Simulation summary

Compound; Case; Method; Remark; Result
an extra F atom in amorphous W64B20N16; in one cell, at the highest saddle of the easiest endless path, with nearby atoms W 2.02, W 2.07, W 2.31, W 2.41 Å away, without zero-point energy; RPBE on rescaled r2SCAN geometries; "not checked against measurements; a cell of the glass isn't fully settled; the settled glass's own saddles weren't calculated, which makes the barrier unsure; an unconverged hop may be higher; for H in metallic glasses such barriers are mostly above the measured ones; a learned potential made the glass"; permeation activation energy E_P per atom with respect to F2 gas 1.06 eV
an extra H atom in amorphous W64B20N16; in one cell, at the highest saddle of the easiest endless path, with nearby atoms W 1.86, B 1.93, W 1.94, W 2.22, W 2.35 Å away, without zero-point energy; RPBE on rescaled r2SCAN geometries; "not checked against measurements; for H in metallic glasses such barriers are mostly above the measured ones; a learned potential made the glass"; "permeation activation energy E_P per atom with respect to H2 gas 0.85 eV; activation energy of the diffusion coefficient 0.81 eV"
one additional B atom incorporated in an amorphous TiN matrix; one supercell, rate-limiting saddle of the lowest-barrier percolating path, N at 1.37 Å and Ti at 2.05, 2.07 and 2.14 Å nearby, without ZPE; PBEsol on rescaled r2SCAN geometries; "not checked against measurements; for H in metallic glasses such barriers are mostly above the measured ones; a learned potential made the glass"; "effective permeation barrier per atom, relative to α-rhombohedral B 2.46 eV; activation energy of the diffusion coefficient 3.00 eV"